DFT results

crystal & system & functional & remark & result \\
\hline
(10-14)-oriented NiCl2 surface & ligand transfer Cl* + HI → I* + HCl, which hands I to a top Ni atom (originally bonded to 5 Cl), 1.44 nm² surface cell & r²SCAN+rVV10 & the saddle may be that of another motion & zero-point correction to the activation barrier (from the adsorbed state) -0.02 eV; zero-point correction to the transition-state energy (relative to the separated reactants) 0.01 eV \\
β-Si3N4(0001) surface with 6.0 NH2/nm² and 6.0 NH/nm² & reaction N-H* + SiH3(NiPr2) → N-SiH2(NiPr2)* + H2 (first ligand exchange), 1.50 nm² supercell & r²SCAN+rVV10 & - & zero-point correction to the activation barrier (from the adsorbed state) -0.12 eV; zero-point correction to the transition-state energy (relative to the separated reactants) -0.10 eV; zero-point correction to the adsorption energy before reaction 0.02 eV; zero-point correction to the reaction energy (from the separated reactants to the separated products) -0.20 eV \\
Ge(110) surface with its remaining dangling bonds terminated by H & reaction Al(CH3)3(g) → Al(CH3)2* + CH3* (dissociative adsorption) at two bonded surface atoms (bare Ge and bare Ge), 1.36 nm² surface cell & r²SCAN+rVV10 & the saddle may be that of another motion & zero-point correction to the activation barrier (from the adsorbed state) -0.02 eV; zero-point correction to the transition-state energy (relative to the separated reactants) -0.01 eV \\
Si0.5Ge0.5(100)(2×1) with one H per dimer atom & etch step (*Ge)(*Si)SiF2 + HF(g) → (*Si)SiF3 + *GeH (HF breaking the Si-Ge back bond; once the site has reacted with 1 HF), Si site with initial bonds d(Si–F) = 1.60 and 1.60 Å, d(Si–Si) = 2.35 Å, d(Si–Ge) = 2.38 Å, A_cell = 1.22 nm² & r²SCAN+rVV10 & one random arrangement of the alloy & zero-point correction to the activation barrier (from the adsorbed state) -0.12 eV; zero-point correction to the transition-state energy (relative to the separated reactants) -0.07 eV; zero-point correction to the adsorption energy before reaction 0.05 eV; zero-point correction to the reaction energy (from the separated reactants to the product) 0.03 eV \\
otherwise adsorbate-free Si(001)-(2×1) & reaction SiH2Cl* → SiHCl* + H* (decomposition of an adsorbed fragment; the group's H moves to a surface Si atom that is bonded to its site, and its Si atom bonds to a surface Si atom that is bonded to its site) at neighbouring atoms of two dimers in one row (Si-SiH2Cl and Si-Cl), 2.36 nm² surface cell & r²SCAN+rVV10 & a bare dimer is flat rather than buckled in some state & zero-point correction to the activation barrier -0.04 eV; zero-point correction to the reaction energy -0.01 eV \\
F-terminated β-Ga2O3(010) (11.6 F/nm²) & ligand transfer F* + SiCl4 → Cl* + SiFCl3, which hands Cl to a top Ga atom (originally bonded to 3 F and 2 O), 1.37 nm² surface cell & r²SCAN+rVV10 & the surface is metastable, as it has a lower form & zero-point correction to the activation barrier (from the adsorbed state) -0.01 eV; zero-point correction to the transition-state energy (relative to the separated reactants) 0.02 eV; zero-point correction to the adsorption energy before reaction 0.03 eV \\
fluorinated w-ZnO(10-10) (11.9 F/nm²) & ligand transfer F* + GaCl3 → Cl* + GaFCl2, which hands Cl to a top Zn atom (originally bonded to 4 F and 1 O), 1.34 nm² surface cell & r²SCAN+rVV10 & the surface is metastable, as it has a lower form & zero-point correction to the activation barrier (from the adsorbed state) -0.01 eV; zero-point correction to the transition-state energy (relative to the separated reactants) 0.03 eV; zero-point correction to the adsorption energy before reaction 0.05 eV \\
α-cristobalite SiO2(101) with 4.9 single Si-OH groups per nm² & reaction Hf-O-H* + TiCl4 → Hf-O-TiCl3* + HCl (next cycle's ligand exchange; following O-H* + HfCl4 → O-HfCl3* + HCl and then O-HfCl3* + H2O → O-HfCl2(OH)* + HCl and then O-HfCl2(OH)* + H2O → O-HfCl(OH)2* + HCl and then O-HfCl(OH)2* + H2O → O-Hf(OH)3* + HCl; the grafted Hf is bonded to one O and one OH of the surface), 1.63 nm² surface cell & r²SCAN+rVV10 & other bonds change too & zero-point correction to the activation barrier (from the start of the path) -0.14 eV; zero-point correction to the transition-state energy (relative to the separated reactants) -0.10 eV; zero-point correction to the reaction energy (from the separated reactants to the separated products) -0.11 eV \\
bilayer-stepped 4H-SiC(0001), otherwise H-saturated & reaction H(g) + F* → HF(g) (abstraction by a radical) at a surface C atom at a step's edge, H on an adjacent C, 2.62 nm² surface cell & r²SCAN+rVV10 & - & zero-point correction to the activation barrier (from the adsorbed state) 0.00 eV; zero-point correction to the transition-state energy (relative to the separated reactants) 0.02 eV; zero-point correction to the adsorption energy before reaction 0.03 eV; zero-point correction to the reaction energy (from the separated reactants to the separated products) 0.18 eV \\
Pt(111) with 0.9×10¹⁴ cm⁻² F adsorbed on the terrace & etch step *PtF2 + *F → PtF3(g) (the Pt is an adatom, and takes F from the terrace), 1.07 nm² surface cell & r²SCAN+rVV10 & its electronic state is in doubt & zero-point correction to the activation barrier -0.02 eV \\
bare MgO(100) & etch step PF3(g) → F (on 2 Mg) + PF2 (on 2 Mg and 1 O) (PF3 breaking its P-F bond), 1.41 nm² cell & r²SCAN+rVV10 & the path starts from an adduct; the saddle covers only a later part of the step; the saddle may be that of another motion & zero-point correction to the activation barrier (from the start of the path) -0.01 eV \\
Al(111) with 0.9 Cl per nm² on its terrace & etch step *AlCl2 + *Cl → AlCl3(g) (the Al is an adatom, and takes Cl from the terrace), 1.10 nm² cell & r²SCAN+rVV10 & - & zero-point correction to the activation barrier -0.01 eV; zero-point correction to the reaction energy (to the separated products) 0.00 eV \\